Simulation summary

hexagonal ZnMoN₂ in No. 194 ((0001) biaxial strain, ε = -0.5%) was studied in HSE12, where its calculated VBM–CBM gap equals 1.22 eV.